gaseous ZnEt(NHMe), name: ethyl(methylamido)zinc by binary-encounter-Bethe (BEB) theory on Hartree-Fock orbitals with an ωB97M-V threshold (remark: this method missed its lab check) -> peak electron-impact total ionization cross section (TICS) 14.0 Å²
gaseous SnMe(vinyl), name: methyl(vinyl)tin by binary-encounter-Bethe (BEB) theory on Hartree-Fock orbitals with an ωB97M-V threshold (remark: this method missed its lab check) -> peak electron-impact total ionization cross section (TICS) 12.6 Å²
gaseous HfCpF2, name: (cyclopentadienyl)difluorohafnium by binary-encounter-Bethe (BEB) theory on G0W0 levels//ωB97X-D3(BJ) (remark: not checked against measurements) -> peak electron-impact total ionization cross section (TICS) 18.0 Å², position of the maximum in the electron ionisation cross-section 80 eV
gaseous Fe(PF3), name: (trifluorophosphine)iron by binary-encounter-Bethe (BEB) theory on G0W0 levels//ωB97X-D3(BJ) (remark: not checked against measurements; a ground state's spin is unsure) -> peak electron-impact total ionization cross section (TICS) 10.8 Å², position of the maximum in the electron ionisation cross-section 98 eV
gaseous SiCl2(SMe2), name: dichloro(dimethyl sulfide)silicon by binary-encounter-Bethe (BEB) theory on Hartree-Fock orbitals with an ωB97M-V threshold (remark: this method missed its lab check) -> peak electron-impact total ionization cross section (TICS) 18.7 Å²
gaseous HfCpCl2, name: dichloro(cyclopentadienyl)hafnium by binary-encounter-Bethe (BEB) theory on G0W0 levels//ωB97X-D3(BJ) (remark: not checked against measurements) -> peak electron-impact total ionization cross section (TICS) 23.3 Å², position of the maximum in the electron ionisation cross-section 68 eV
gaseous ZnF(OH), name: fluoro(hydroxo)zinc by binary-encounter-Bethe (BEB) theory on Hartree-Fock orbitals with an ωB97M-V threshold (remark: this method missed its lab check) -> peak electron-impact total ionization cross section (TICS) 5.43 Å²
gaseous W(vinyl)F5, name: pentafluoro(vinyl)tungsten by binary-encounter-Bethe (BEB) theory on G0W0 levels//ωB97X-D3(BJ) (remark: not checked against measurements) -> peak electron-impact total ionization cross section (TICS) 14.6 Å², position of the maximum in the electron ionisation cross-section 102 eV
gaseous TaEtCl2, name: dichloro(ethyl)tantalum by binary-encounter-Bethe (BEB) theory on G0W0 levels//ωB97X-D3(BJ) (remark: not checked against measurements; a ground state's spin is unsure) -> peak electron-impact total ionization cross section (TICS) 18.7 Å², position of the maximum in the electron ionisation cross-section 67 eV
gaseous IrF2, name: iridium difluoride by binary-encounter-Bethe (BEB) theory on G0W0 levels//ωB97X-D3(BJ) (remark: not checked against measurements) -> peak electron-impact total ionization cross section (TICS) 8.43 Å², position of the maximum in the electron ionisation cross-section 92 eV
gaseous ZnMe2(thf), name: dimethyl(tetrahydrofuran)zinc by binary-encounter-Bethe (BEB) theory on G0W0 levels//ωB97X-D3(BJ) (remark: this method missed its lab check) -> peak electron-impact total ionization cross section (TICS) 22.1 Å²
gaseous SbOF2, name: difluorooxoantimony by binary-encounter-Bethe (BEB) theory on Hartree-Fock orbitals with an ωB97M-V threshold (remark: this method missed its lab check) -> peak electron-impact total ionization cross section (TICS) 6.36 Å²